Calculated properties

Formula	Space group	Functional	Result
BaRuZn3	Imma, #74	r²SCAN	interband contribution to ε_2 at 3 eV 7.9; interband contribution to ε_2 at 5 eV 6.0
Np2ONS	P3m1, #156	r²SCAN	heat of formation -2.52 eV per atom
BaFeCr2O8	P-1, #2	r2SCAN+U	theoretical rate of change of the minimum vertical gap with the natural logarithm of volume 0.57 eV; logarithmic volume derivative of the magnetic moment -0.07; bulk modulus −V(∂P/∂V) 17.5 GPa
Sr2Ni5Ge4	C2/m	r²SCAN	interband contribution to ε_2 at 0.5 eV 63; interband contribution to ε_2 at 0.75 eV 29; interband contribution to ε_2 at 1 eV 23; interband contribution to ε_2 at 1.25 eV 21; interband contribution to ε_2 at 1.5 eV 19; interband contribution to ε_2 at 2 eV 13
BaTa2Se6	P-31m, #162	r2SCAN+rVV10	average volume per atom 29.5 A^3/atom
CsAgZnCl5	C2/c, #15	r2SCAN+rVV10	hole effective mass along the c axis 0.45 m0; b-axis hole effective mass 33 m0
Sc6IrGa3	P21/m, #11	r²SCAN	magnetic moment per atom 0.00 Bohr magnetons per atom
GdYO2Cl2	P4mm	HSE06	theoretical bandgap 6.32 eV
FeAl2TeO8	Cmmm	r2SCAN+U	magnitude of the Fe spin magnetic moment with spin-orbit coupling 1.76 Bohr magnetons
Cs3AgS2	R-3c	r2SCAN+rVV10	conduction-band density-of-states effective mass 0.46 m0; conduction band effective density of states N_c at 300 K 7.9e+18 per cm³; energy difference between the first and second conduction bands 0.91 eV; hole effective mass 2.8 m0; hole density-of-states effective mass 4.0 m0; N_V (300 K) 2e+20 per cm³
RhPt5Cu2	Pbam	r²SCAN	theoretical band-gap energy (incl. SOC) 0.00 eV
CuGa2AsSe2	Cmc21, #36	r²SCAN	theoretical bandgap 0.38 eV
MnTaTe4	P-3m1	r2SCAN+rVV10	ε_1 at 633 nm 3.0; imaginary part of the dielectric function at 633 nm 9.5
Rb2Ba2IrO6	C2/m, #12	r²SCAN	energy separation to the next valence band of the same spin 0.01 eV
EuIrIn4	Cmcm, #63	r²SCAN	magnetic moment per atom 0.00 Bohr magnetons per atom
Ca6Ni2Sn	Immm, #71	r²SCAN	theoretical band-gap energy (incl. SOC) 0.00 eV
BaIn2Sn2	I4/mmm	r²SCAN	ε_1 at 633 nm -0.59; imaginary part of the dielectric function at 633 nm 30
LaPd2Zn10	Fmmm, #69	r²SCAN	average volume per atom 16.1 A^3/atom
Tl2Ag2PaSe4	C2/m, #12	r2SCAN+rVV10	average Tl Bader charge 0.57 e; average Ag Bader charge 0.24 e; average Pa Bader charge 2.07 e; average Se Bader charge -0.92 e
CsBiP2S6	P21	r2SCAN+rVV10	hole eff. mass (17° from ab-plane normal) 2.3 m0; b-axis hole effective mass 5.5 m0; effective mass of holes at 17° to the a-axis 6.2 m0
CaPd2Au10	Fmmm	r²SCAN	average Ca Bader charge 1.54 e; average Pd Bader charge -0.01 e; average Au Bader charge -0.15 e
osmium diboride	P63/mmc, #194	r²SCAN	ρλ figure of merit along the worst transport axis 19.8 ×10⁻¹⁶ Ω m²
Sr2AgMoO6	P21/c	r²SCAN	distance between the nearest molybdenum and oxygen atoms 1.91 angstrom; distance between the nearest silver and oxygen atoms 2.11 angstrom; distance between the nearest strontium and oxygen atoms 2.49 angstrom
K3TlU2Se6	C2/m	r2SCAN+rVV10	conduction-band density-of-states effective mass 9.5 m0; conduction band effective density of states N_c at 300 K 7.4e+20 per cm³; CB1–CB2 separation within the CBM spin channel 0.05 eV; energy offset to the CBM of the other spin channel 0.96 eV; hole effective mass 4.1 m0; hole density-of-states effective mass 4.3 m0
LaRu2Si2N	I4/mmm, #139	r²SCAN	reflectance (λ = 450 nm) 42 %; reflectance (λ = 550 nm) 40 %; reflectance (λ = 633 nm) 40 %; reflectance (λ = 650 nm) 39 %
Sc6AsP2Te3	C2/m	r²SCAN	bulk modulus K 82 GPa
Na2MnIr2S6	C2/m	r²SCAN	energy separation to the next valence band of the same spin 0.01 eV
cobalt dioxide	C2/m, #12	r2SCAN+U shifted to the HSE06 gap	n(0) 2.89; high-frequency dielectric constant 8.37; n at 589 nm 3.47; long-wavelength birefringence 0.124; double refraction for 589 nm light 0.333; direct absorption edge (α = 1 μm⁻¹) 2.33 eV
IrZn	C2/m, #12	r²SCAN	elastic constant C46 13.9 GPa
InCrUO6	P-31c, #163	r2SCAN+U shifted to the HSE06 gap	n(0) 2.26; high-frequency dielectric constant 5.13; n at 589 nm 2.37; long-wavelength birefringence 0.008; double refraction for 589 nm light 0.003; Abbe's number 15
Ag2W2O7	C2/m	r2SCAN + spin-orbit coupling	spin splitting ΔE_VB 0.00 meV; coefficient α of the SOC-induced valence-band spin splitting 0.00 eV Å; conduction band spin-splitting energy 0.00 meV; CB spin-splitting coefficient α 0.00 eV Å
HfVSi	P4/nmm	r²SCAN	theoretical band-gap energy (incl. SOC) 0.00 eV